Calculated properties

| Crystal | Space group | Case | Theory | Surface energy [J/m²] |
|---|---|---|---|---|
| NiMo | P4/nmm | (103) face, no spin | r²SCAN | 2.71 |